r2SCAN predicts that Sc₃CoAg₂ (Cmmm, #65) has a number of electrons in occupied 3d states per Sc atom of 1.9, a band center ε_3d − EF of occupied Sc states of -1.71 eV, a number of electrons in occupied 3d states per Co atom of 7.8, a band center ε_3d − EF of occupied Co states of -2.07 eV, a number of electrons in occupied 4d states per Ag atom of 9.7 and a band center ε_4d − EF of occupied Ag states of -5.41 eV. r2SCAN gives orthorhombic LiMgN a number of electrons in occupied 2p states per N atom of 5.0 and a barycentre of the filled part of the N 2p band referenced to the valence band edge Ev of -1.42 eV. r2SCAN+rVV10 gives C₁₄H₁₅O₂₂S₄Sc₃ (P1̄, #2) a number of electrons in occupied 2p states per O atom of 4.9, a barycentre of the filled part of the O 2p band referenced to the valence band edge Ev of -2.92 eV, a number of electrons in occupied 3p states per S atom of 1.5 and a barycentre of the filled part of the S 3p band referenced to the valence band edge Ev of -6.60 eV. r2SCAN gives CaPd₂Ge (Pnma, #62) a number of electrons in occupied 4d states per Pd atom of 9.4, a band center ε_4d − EF of occupied Pd states of -3.11 eV, a number of electrons in occupied 4s states per Ge atom of 1.5, a band center ε_4s − EF of occupied Ge states of -9.07 eV, a number of electrons in occupied 4p states per Ge atom of 3.2 and a band center ε_4p − EF of occupied Ge states of -3.17 eV. r2SCAN+U predicts that Sr₃LaMn₄O₁₀ (Pm, #6) has a number of electrons in occupied 5d states per La atom of 1.2, a band center ε_5d − EF of occupied La states of -4.69 eV, a number of electrons in occupied 4f states per La atom of 0.2, a band center ε_4f − EF of occupied La states of -3.63 eV, a number of electrons in occupied 3d states per Mn atom of 5.0 and a band center ε_3d − EF of occupied Mn states of -4.61 eV. r2SCAN gives Fe₂Pd₉Te (P4/mmm, #123) a number of electrons in occupied 3d states per Fe atom of 6.3, a band center ε_3d − EF of occupied Fe states of -4.17 eV, a number of electrons in occupied 4d states per Pd atom of 9.3, a band center ε_4d − EF of occupied Pd states of -2.87 eV, a number of electrons in occupied 5s states per Te atom of 1.8 and a band center ε_5s − EF of occupied Te states of -12.36 eV. r2SCAN predicts that ScMg₂Ru (P4mm, #99) has a number of electrons in occupied 3d states per Sc atom of 1.9, a band center ε_3d − EF of occupied Sc states of -1.66 eV, a number of electrons in occupied 4d states per Ru atom of 7.8 and a band center ε_4d − EF of occupied Ru states of -1.74 eV. r2SCAN predicts that HfNiCuAl (P-6m2) has a number of electrons in occupied 3p states per Al atom of 2.6 and a band center ε_3p − EF of occupied Al states of -3.16 eV. r2SCAN+U gives V₅O₁₂ (C2, #5) a number of electrons in occupied 3d states per V atom of 2.9, a barycentre of the filled part of the V 3d band referenced to the valence band edge Ev of -4.15 eV, a number of electrons in occupied 2p states per O atom of 4.7 and a barycentre of the filled part of the O 2p band referenced to the valence band edge Ev of -3.29 eV. r2SCAN gives YSF (R3̄m, #166) a number of electrons in occupied 4d states per Y atom of 1.4, a barycentre of the filled part of the Y 4d band referenced to the valence band edge Ev of -3.52 eV, a number of electrons in occupied 3p states per S atom of 4.8, a barycentre of the filled part of the S 3p band referenced to the valence band edge Ev of -1.56 eV, a number of electrons in occupied 2p states per F atom of 5.6 and a barycentre of the filled part of the F 2p band referenced to the valence band edge Ev of -4.83 eV. r2SCAN gives PdPt3Ge2 (Pmc21) a number of electrons in occupied 4d states per Pd atom of 9.3, a band center ε_4d − EF of occupied Pd states of -3.10 eV, a number of electrons in occupied 5d states per Pt atom of 9.0, a band center ε_5d − EF of occupied Pt states of -3.80 eV, a number of electrons in occupied 4s states per Ge atom of 1.4 and a band center ε_4s − EF of occupied Ge states of -10.06 eV. r2SCAN+U predicts that RaFeRuO₆ (P312, #149) has a number of electrons in occupied 3d states per Fe atom of 5.7, a barycentre of the filled part of the Fe 3d band referenced to the valence band edge Ev of -5.94 eV, a number of electrons in occupied 4d states per Ru atom of 5.5, a barycentre of the filled part of the Ru 4d band referenced to the valence band edge Ev of -4.49 eV, a number of electrons in occupied 2p states per O atom of 4.9 and a barycentre of the filled part of the O 2p band referenced to the valence band edge Ev of -3.47 eV.